At the RPBE on r2SCAN geometries level, Au on N's site in Nb4N3 (I4/mmm) (the lowest of the inequivalent sites) (remark: not checked against measurements) shows an E_sol(Au) vs. bulk Au and N2 of 7.14 eV.
At the DFT-HSE06 level, C_O point defect close to the interface of amorphous Al2O3 on amorphous InGa3Zn2O8 (at a depth of 1.0 Å in amorphous InGa3Zn2O8 from interface 1) (remark: one site in one model; one charge is only metastable; the glass itself may hold the carrier; this method missed its lab check) shows a (-1/-2) charge transition level above the VBM of amorphous InGa3Zn2O8 of 2.87 eV.
At the optB88-vdW//rev-vdW-DF2 level, CHOH adsorbed on Ru(10-15) precovered with 1.8 (EtCp) per nm² (1.69 nm² cell) (remark: the same calculation in rev-vdW-DF2 missed its lab check on clean surfaces) shows a formation energy E_f with respect to gaseous CH4, H2O and H2 of 0.76 eV.
According to PBEsol on HSE06 geometries, a nearest-neighbor N_O–S_O pair in wurtzite ZnO (No. 186) (charge 0, spin 1/2, about Cs symmetry, nucleus: Zn with 1 N at 1.97 Å and 3 O at 2.00 Å, 1.97 Å from the atom with the most spin) has an eQV_zz/h (⁶⁷Zn) of -9.94 MHz and a Voronoi atomic spin population ρ of 0.019 electrons.
At the optB88-vdW//rev-vdW-DF2 level, CH3CNCH(CH2)CH2 adsorbed on Al-terminated NiAl(100) (remark: the same calculation in rev-vdW-DF2 missed its lab check) shows a formation energy E_f with respect to gaseous CH4, NH3 and H2 of 2.83 eV.
According to BEEF-vdW on rescaled rev-vdW-DF2 geometries, one substitutional tin atom on the titanium sublattice 2.8 Å beneath the Si/Ti-terminated (131) facet of TiSi2 in the C54 structure (axes chosen so that a < b < c) (remark: the same calculation in rev-vdW-DF2 missed its lab check on pure metals) has a substitution energy E_sub (Sn from solid α-Sn, Ti to solid Ti) of 4.41 eV and an energy change on moving the impurity to this site from an equivalent site 4.6 Å below the surface of 0.14 eV.
At the HISS level, N_O in zircon-type ZrSiO4 (total spin moment of 1 μB in the 0 charge state and 0 μB in the -1 charge state) (remark: such values missed their lab check) shows a vertical emission energy for radiative electron capture at charge state 0 of 2.84 eV, a vertical photoionisation energy for electron release from charge state -1 of 5.55 eV, an Eem for hole capture at q = -1 (vertical, if radiative) of 1.87 eV and a vertical photoionization energy for hole emission from charge state 0 of 4.58 eV.
According to r2SCAN+rVV10, perovskite-type BaTiO3 in which sodium replaces 2 of the barium atoms and niobium replaces 2 of the titanium atoms in 8 formula units (one SQS supercell relaxed to zero stress, Cm symmetry) (remark: not checked against measurements) has an effective co-ordination number of barium of 11.8, a max. Ba displacement from ideal site of 0.13 Å, an average bond length at the Ti sites of 1.940 Å, a shortest Ti bond length of 1.810 Å, an effective co-ordination number of titanium of 5 and a max. Ti displacement from ideal site of 0.24 Å.
At the PBEsol ΔSCF on r2SCAN+rVV10 geometries level, a Ga atom (in CH3Ga; bonded to C, and to 4 O of the surface) of the adsorbed product of the step O-H* + O-GaMe2* → (O)2GaMe* + CH4 (earlier: GaMe3 binds at O-H and loses Me as CH4) on hydroxylated β-Ga2O3(010), with 5.8 terminal OH and 5.8 bridging OH per nm² (coverage 0.73 per nm²) (remark: not checked against measurements; the product may have lower forms) shows a Ga 2p3/2 binding energy shift relative to Ga bonded to 3 C in gas-phase trimethylgallium of -1.13 eV.
According to transition-state theory on RPBE with r2SCAN+rVV10's prefactor, an isolated Hf adatom at the A step of stepped Os(0001) (square microfacet) (remark: the same calculation in r2SCAN+rVV10 missed its lab check on barriers; the prefactor is assumed, and may be tenfold off) has a single-path rate of adatom descent at the step via atomic exchange at 25 °C of 0.00062 s⁻¹, a single-path rate of adatom descent at the step via atomic exchange at 100 °C of 0.81 s⁻¹, a single-path rate of adatom descent at the step via atomic exchange at 250 °C of 2900 s⁻¹ and a single-path rate of adatom descent at the step via atomic exchange at 400 °C of 270000 s⁻¹.
At the RPBE//rev-vdW-DF2 level, the reaction CuI* + Al* → AlI* + Cu* on Al-terminated θ-CuAl2(001) precovered with 15.7 Al per nm² (1.46 nm² cell) (remark: the surface itself rearranges; an adsorbed state may be short-lived; the barrier may be too low, as DFT didn't follow the whole path; DFT didn't follow the whole path) shows an ETS − E(separately adsorbed products) of 0.72 eV.
According to r2SCAN-D4/SMD//B3LYP-D4 with no outer waters, the reaction [Mo(OH)4(H2O)2] + C6H6O2 ⇌ [Mo(C6H4O2)(OH)2(H2O)2] + 2 H2O in aqueous solution (ligand, in any protonation state: catecholate) (remark: not checked against measurements, and ωB97M-V/SMD's mean absolute error on binding constants is 9.3 log units) has a log10 equilibrium constant (25 °C) of 8.9.
According to LC-ωPBE-D3(BJ)/SMD//B3LYP-D4, HO2⁻-induced W–O scission in WO2(OH)-OWO2OH (a cluster mimicking WO3) in aqueous medium via a pathway that preserves the reagent's O–O bond (3 added explicit waters, c(etchant) = 1 mol/L, via initial addition of the new group to the metal) (remark: this method missed its lab check; includes the metal's uptake of water; the metal may hold too few waters; forms with a further bridge, which can be much lower, were left out) has a ΔG(separated reactants → reactant complex) at 25 °C of -113.8 kJ/mol, a Gibbs free energy of the first transition state (W-O bond formation) relative to the separated reactants at 25 °C of -96.3 kJ/mol, a ΔG of the intermediate vs. separated reactants (bond intact, new ligand other than H2O on the metal, 25 °C) of -100.7 kJ/mol, a ΔG‡(TS2) with respect to the separated reactants for W–O bond scission at 25 °C of -66.6 kJ/mol and a Gibbs free energy of the product complex relative to the separated reactants at 25 °C of -77.4 kJ/mol.
At the ωB97M-V/SMD//B3LYP-D4 level, the second transition state in the aqueous cleavage of the Si-O bond of Si(C(CH3)3)(OH)2-OSiH3 (a cluster model of a low-k film or a silane's monolayer) by HF with H3O⁺ (3 further explicit waters, etchant at 1 mol/L, its parts already together, associative path; at this point: H transfer) shows a Si-O Wiberg bond order (bond to the leaving group) of 0.47, a q_IAO(central Si) of 1.81 e and an IAO partial charge of the leaving oxygen atom of -0.93 e.
At the HSE06 on r2SCAN geometries level, a Ga atom (bonded to 5 O; 3.58 Å from the defect) at interstitial H (charge -1; as H on metal; nearest metals In at 1.9 Å, In at 2.3 Å, Ga at 3.0 Å, Ga at 3.1 Å and In at 3.2 Å) in amorphous oxide of In and Ga in the atomic ratio 2:1 (remark: such values missed their lab check; a learned potential made the glass; usually not the lowest form at this charge) shows a ⁷¹Ga quadrupolar coupling constant C_Q of 14.4 MHz.
According to r2SCAN with HSE06 band edges, Si on P's site in InAlP2 (P-4m2) (remark: not converged with the cell's size; a charge may not be stable; this method missed its lab check) has a transition level ε(+/0) measured from the VBM of 0.07 eV and a transition level ε(+/0) measured down from the CBM of 2.20 eV.
According to DFT-HSE06, Co_Ga in zinc-blende GaP (No. 216) (total spin moment of 2 μB in the 0 charge state and 3 μB in the -1 charge state) (remark: depends on the cell's size; such energies were too low in their lab check) has a vertical emission energy for radiative electron capture at charge state 0 of 2.04 eV, a vertical photoionisation energy for electron release from charge state -1 of 2.15 eV, an Eem for hole capture at q = -1 (vertical, if radiative) of 0.11 eV and a vertical photoionization energy for hole emission from charge state 0 of 0.22 eV.
At the HSE06 ΔSCF on r2SCAN+rVV10 geometries level, an N atom (in C4H12NSi; bonded to 2 C and Si, and to Al of the surface) of the adsorbed product of the step O-H* + SiH2(NEt2)2 → O-SiH2(NEt2)* + HNEt2 on chlorine-passivated α-Al2O3(0001), 5.1 terminal Cl + 5.1 bridging OH per nm² (adsorbed at an areal density of 0.73/nm²) (remark: its lab check passed, but had no case like this; the product may have lower forms) shows a binding energy Eb of the nitrogen 1s level with respect to the vacuum level of the surface without adsorbates (calibrated to one measured line) of 405.41 eV.
According to DFT-HSE06, an As vacancy close to the interface between Al2O3 and the As-terminated In0.5Ga0.5As(001) surface (3.8 Å into the In0.5Ga0.5As from interface 1, the upper As-terminated (001) face of In0.5Ga0.5As against Al2O3, at a site bonded to 2 Ga + 2 In, Fermi level at the VBM of In0.5Ga0.5As, against grey As) (remark: one site in one model; not checked against measurements) has a defect formation energy in charge state +3 of 2.69 eV and a defect formation energy in charge state +2 of 2.83 eV.
At the LAK on r2SCAN geometries level, an O atom (bonded to 3 In and 1 Zn; 3.62 Å from the defect) at an O vacancy (charge +2; the missing O was bonded to 4 In; nearest metals In at 2.0 Å, In at 2.2 Å, In at 2.3 Å, In at 2.3 Å and Ga at 3.4 Å) in amorphous multicomponent oxide with In, Ga and Zn cations in a mole ratio of 10:1:1 (remark: such values missed their lab check; a learned potential made the glass; the sign means little, as η is near 1) shows a ¹⁷O quadrupole coupling constant (C_Q) of 2.56 MHz.
At the rev-vdW-DF2 level, an ordered monolayer of the phosphonic acid C8H19O3P (R-PO(OH)2 → RPO3* + H2, R = octyl) on bare (111)-oriented nickel surface (4.81 molecules per square nanometre, with 1 in the computational cell) (remark: this kind of calculation missed its lab check; such changes were mostly too negative) shows a work function difference (coated minus uncoated) of -1.24 eV.
At the LAK on r2SCAN geometries level, heavily Si-doped GaAlAs2 (P-4m2) with 1.56% substitution on the As sublattice (3.4×10²⁰ cm⁻³) (ordered alloy phase, periodic dopants in the neutral charge state, undoped r2SCAN lattice vectors, spin-orbit effects omitted) (remark: not checked against measurements) shows a band velocity at the Fermi surface normalized to the undoped band's (corrected for the dopant array's band folding) of 0.93, a spectral weight of the unfolded band at the Fermi surface of 82 %, a Si contribution to the band at the Fermi level of 5.7 % and a band weight on replaced host atom (undoped, at FS) of 1.2 %.
According to HSE06 on r2SCAN+rVV10 geometries, zinc blende AlN with Be on 8.33% of the cation sites and Zr on 8.33% of the cation sites (stress-free, one quasi-random Al40Be4Zr4N48 cell) (remark: not checked against measurements) has an energy relative to the wurtzite-type (B4) structure of 50.2 meV per formula unit.
According to r2SCAN+rVV10, a C atom (in C3H9Si; bonded to 3 H and Si; C-Si 1.87 Å; one of 2 alike) of reacted SiMe3Cl (split into C3H9Si (on O) and Cl (on Y)) on fluorinated bixbyite Y2O3(111), with 3.1 bridging F per nm² (coverage 0.52 per nm²) (remark: other products may be lower) has a minimum C–H bond length of 1.09 Å, a d_max(C–H) of 1.10 Å and a Δz above the uppermost heavy atom of the adsorbate-free surface of 2.2 Å.
According to HSE06 on r2SCAN geometries, an O atom (bonded to 3 Ga; 3.53 Å from the defect) at interstitial H (charge +1; as a hydroxyl; nearest metals Ga at 2.3 Å, Ga at 2.4 Å, Ga at 2.7 Å, Ga at 2.9 Å and Ga at 3.1 Å) in amorphous Ga-Zn oxide (Ga:Zn = 5:1) (remark: such values missed their lab check; a learned potential made the glass) has a ¹⁷O quadrupole coupling constant (C_Q) of 5.34 MHz.
According to DFT-r2SCAN, an In atom (bonded to 5 O; to 6 O without the defect; 2.96 Å from the defect) at an O vacancy (charge +2; the missing O was bonded to 4 In; nearest metals In at 1.8 Å, In at 2.4 Å, In at 2.9 Å, In at 3.0 Å and Zn at 3.2 Å) in amorphous oxide of In and Zn in the atomic ratio 5:1 (remark: such values missed their lab check, which had only other elements; a learned potential made the glass) has a quadrupole coupling constant C_Q of ¹¹⁵In of 163 MHz and an electric-field-gradient (EFG) asymmetry η of 0.81.
According to PBEsol ΔSCF on r2SCAN geometries, Au_Ti in rutile TiO2 (No. 136) (charge -3, atom: O with 2 Ti at 1.86 Å and 1 Au at 2.09 Å, 2.1 Å from the defect) (remark: such values missed their lab check) has an O 1s core-level shift relative to the perfect crystal of 0.39 eV.
At the RPBE on r2SCAN geometries level, Re_V in VN (No. 187) (remark: not checked against measurements) shows a Re impurity formation energy, referenced to bulk Re and bulk V of 2.04 eV.
At the rev-vdW-DF2//r2SCAN+rVV10 level, a neutral Y atom on Ga's site in clean GaN(0001)-2×2 with Ga adatoms (1.05 nm² cell) (remark: r2SCAN+rVV10 missed its lab check; includes a rearrangement of the surface) shows an E_seg from atomic layer 5 to a surface-layer site carrying an adatom (negative if favourable) of -0.29 eV, a segregation energy to a threefold site of the outermost atomic layer from the fifth (negative values favor segregation) of -1.67 eV and a ΔE_seg from the 5th to the 3rd atomic layer (negative favours segregation) of -0.09 eV.
At the TASK on r2SCAN+rVV10 geometries level, a shorted thin-film capacitor of wurtzite-structured AlN(0001) with Ti-terminated TiN(111) as top and bottom electrodes (8 cation planes thick, rock-salt TiN strained to fit the film, abrupt single-domain model, with 1/3 N added for each outermost cation at its top interface) (remark: not checked against measurements; such voltages were far off in lab checks, mostly with the wrong sign) shows a built-in bias Vbi (TE minus BE electron barrier, D = 0) of 0.72 V.
At the DFT-PBEsol level, tetragonal ZrO2:Al,Ta (P42/nmc, 6.25% Al and 6.25% Ta relative to all cations) (in-plane lattice fixed to the polar phase's (001) plane at 0% biaxial strain, most stable orientation of this phase, one Zr28Al2Ta2O64 special quasirandom structure) (remark: the same calculation in r2SCAN+rVV10 missed its lab check) shows an energy relative to the polar o-phase (Pca2_1) film of 8.8 meV per formula unit.
According to r2SCAN-D4//rev-vdW-DF2, solid Cu3(C9H24N3Si2)2(hmds) (C9H24N3Si2 has SMILES CN(C)C(=N[Si](C)(C)C)[N-][Si](C)(C)C) (molecular solid crystallizing in C2/c, primitive cell containing 2 formula units) (remark: the same calculation in rev-vdW-DF2 missed its lab check on differences between like compounds; melting and decomposition are ignored; this method overstates metal-organics' vapor pressures, on average over tenfold) has a log10(p_vap/Pa) at 25 °C of -7.5, a log10(p_vap/Pa) at 200 °C of 2.3, a log10(p_vap/Pa) at 250 °C of 3.9, a log10(p_vap/Pa) at 300 °C of 5.2 and a subl. temp. (VP = 1 mmHg) of 467 K.